DFT-PBEsol run on alpha-zirconium (P6_3/mmc, hexagonal), under 6 GPa pressure (remark: without LO-TO splitting) finished: maximum zone-center phonon frequency (no LO-TO splitting) = 188 cm^-1
PET-OMat-S (machine-learned potential) run on BeAl2C2 (P-3m1, trigonal) (remark: without LO-TO splitting) finished: maximum zone-center phonon frequency (no LO-TO splitting) = 688 cm^-1